## monoclinic Ca2FeN2 (calcium iron nitride) in C2/m, P dopant on a N site (P(N)) (next to 2 Fe), substitution level 1/12
r2SCAN meta-GGA results
remark: not the ground state; doubtful: the run may have ended in a false, metastable or unconverged electronic or spin state
lattice constant a: 10.99 Å
lattice constant b: 4.974 Å
lattice constant c: 7.022 Å
mean distance from the doped site to its 2 nearest neighbours: 2.135 Å
change in volume per atom: 5.449 %

## monoclinic LaPt3Sn intermetallic in P2
r2SCAN meta-GGA results
lattice constant a: 4.175 Å
lattice constant b: 6.141 Å
lattice constant c: 4.183 Å

## Ta2WGe3Si3 in C2, Mn substituting for Ta, 1 in 6
r2SCAN meta-GGA results
lattice constant a: 4.777 Å
lattice constant b: 8.305 Å
lattice constant c: 6.613 Å
mean distance from the doped site to its 10 nearest neighbours: 2.658 Å
change in volume per atom: -1.954 %

## hcp cobalt, substitutional Ca (Ca(Co)), substitution level 1/36
DFT (PBEsol) results
lattice constant a: 2.479 Å
lattice constant c: 4.017 Å
mean distance from the doped site to its 12 nearest neighbours: 2.587 Å
change in volume per atom: 2.910 %

## tetragonal RhPtNiAl3 intermetallic in P4mm, Ge dopant on an Al site (Ge(Al)) (next to 6 Al, 4 Pt and 4 Rh), substitution level 1/12
r2SCAN meta-GGA results
lattice constant a: 2.924 Å
lattice constant c: 9.266 Å
mean distance from the doped site to its 14 nearest neighbours: 2.796 Å
change in volume per atom: 0.498 %

## tetragonal InGa6AlN8 (indium gallium aluminum nitride) in P-4m2
r2SCAN meta-GGA results
lattice constant a: 6.437 Å
lattice constant c: 4.545 Å

## tetragonal TaWGeSi3 in P4mm, Nb dopant on a W site (Nb(W)), substitution level 1/4
r2SCAN meta-GGA results
lattice constant a: 3.275 Å
lattice constant c: 8.106 Å
mean distance from the doped site to its 10 nearest neighbours: 2.694 Å
change in volume per atom: 1.001 %

## A15 trimolybdenum silicide in Pm-3n, Cd dopant on a Si site (Cd(Si)), 25% Cd doping
r2SCAN meta-GGA results
lattice constant a: 4.930 Å
mean distance from the doped site to its 12 nearest neighbours: 2.808 Å
change in volume per atom: 2.806 %

## monoclinic V9Mo intermetallic in C2/m
r2SCAN meta-GGA results
lattice constant a: 12.37 Å
lattice constant b: 4.243 Å
lattice constant c: 5.182 Å
density: 6.837 g/cm³
mean distance to the nearest neighbour: 2.553 Å
β of the conventional cell: 97.95 °

## wurtzite-derived Mg2PN3, Co dopant on a P site (Co(P)), substitution level 1/6
r2SCAN meta-GGA results
lattice constant a: 9.751 Å
lattice constant b: 5.671 Å
lattice constant c: 4.736 Å
mean distance from the doped site to its 4 nearest neighbours: 1.756 Å
change in volume per atom: 1.210 %

## double perovskite MgLa2ZrO6, Sr dopant on a La site (Sr(La)), substitution level 1/8
r2SCAN meta-GGA results
lattice constant a: 5.678 Å
lattice constant b: 5.782 Å
lattice constant c: 9.854 Å
mean distance from the doped site to its 8 nearest neighbours: 2.692 Å
change in volume per atom: 0.062 %

## tetragonal Co2NiAg intermetallic in I4/mmm, Al dopant on a Co site (Al(Co)), substitution level 1/18
DFT (PBEsol) results
lattice constant a: 3.583 Å
lattice constant c: 7.525 Å
mean distance from the doped site to its 12 nearest neighbours: 2.611 Å
change in volume per atom: 0.622 %

## monoclinic La4Te2SeS in P2/m
r2SCAN meta-GGA results
lattice constant a: 7.612 Å
lattice constant b: 4.383 Å
lattice constant c: 7.747 Å

## SnGe in P-6m2, Si substituting for Ge (site 3 of 3), 16.7% Si
r2SCAN meta-GGA results
lattice constant a: 4.310 Å
lattice constant c: 21.32 Å
mean distance from the doped site to its 4 nearest neighbours: 2.628 Å
change in volume per atom: -0.930 %

## cubic Au7Bi intermetallic in Fm-3m, Sb dopant on a Bi site (Sb(Bi)), substitution level 1/4
r2SCAN meta-GGA results
lattice constant a: 8.448 Å
mean distance from the doped site to its 12 nearest neighbours: 2.956 Å
change in volume per atom: -0.722 %

## monoclinic ZrCuAl2 intermetallic in C2/m, Nb dopant on a Zr site (Nb(Zr)) (16-fold site), substitution level 1/9
r2SCAN meta-GGA results
lattice constant a: 9.114 Å
lattice constant b: 5.263 Å
lattice constant c: 8.491 Å
mean distance from the doped site to its 16 nearest neighbours: 3.054 Å
change in volume per atom: -1.020 %

## Th3P4-type Th3Sb4, Ge dopant on a Sb site (Ge(Sb)), substitution level 1/16
r2SCAN meta-GGA results
lattice constant a: 9.431 Å
mean distance from the doped site to its 9 nearest neighbours: 3.304 Å
change in volume per atom: -1.051 %

## monoclinic WVS4 (tungsten vanadium sulfide) in Cm
r²SCAN+D3(BJ) results
lattice constant a: 12.09 Å
lattice constant b: 3.170 Å
lattice constant c: 5.503 Å
density: 5.784 g/cm³
mean distance to the nearest neighbour: 2.357 Å
β of the conventional cell: 98.75 °

## B2 rubidium hydride, Cs dopant on a Rb site (Cs(Rb)), substitution level 1/16
r2SCAN meta-GGA results
lattice constant a: 3.589 Å
mean distance from the doped site to its 8 nearest neighbours: 3.168 Å
change in volume per atom: 1.517 %

## monoclinic Ga3P2As in Pm, Te dopant on an As site (Te(As)) (site 1 of 2), 25% Te doping
r2SCAN meta-GGA results
lattice constant a: 6.865 Å
lattice constant b: 3.946 Å
lattice constant c: 9.621 Å
mean distance from the doped site to its 4 nearest neighbours: 2.670 Å
change in volume per atom: 3.218 %

## tetragonal LaPtGa2Al4 intermetallic in P4/mmm
r2SCAN meta-GGA results
lattice constant a: 4.286 Å
lattice constant c: 8.225 Å
density: 6.390 g/cm³
mean distance to the nearest neighbour: 2.611 Å
mean distance from Pt to its 8 nearest neighbours: 2.551 Å

## monoclinic CoCuAl intermetallic in P21/m
r2SCAN meta-GGA results
lattice constant a: 3.930 Å
lattice constant b: 3.070 Å
lattice constant c: 6.332 Å
density: 6.764 g/cm³
mean distance to the nearest neighbour: 2.460 Å
β of the conventional cell: 106.1 °

## tetragonal ZrV4Ru5 intermetallic in P4/mmm
r2SCAN meta-GGA results
lattice constant a: 2.977 Å
lattice constant c: 16.04 Å
density: 9.350 g/cm³
mean distance to the nearest neighbour: 2.570 Å
shortest distance between two atoms: 2.479 Å

## monoclinic Mg5NiO6 (magnesium nickel oxide) in C2/m
r2SCAN meta-GGA results
lattice constant a: 5.129 Å
lattice constant b: 8.882 Å
lattice constant c: 5.127 Å